Mo (Im-3m), ordered alloy with P substituting for 1 of 16 Mo atoms, neutral Mo15P cell of symmetry Pm-3m, in tension along [100], other stresses relaxed / r2SCAN meta-GGA / length of the most stretched Mo–Mo bond at 0% tensile strain 3.140 Å / length of the most stretched Mo–Mo bond at 1% tensile strain 3.171 Å / length of the most stretched Mo–Mo bond at 2.5% tensile strain 3.217 Å / length of the most stretched Mo–Mo bond at 5% tensile strain 3.296 Å / length of the most stretched Mo–Mo bond at 7.5% tensile strain 3.378 Å / length of the most stretched Mo–Mo bond at 10% tensile strain 3.463 Å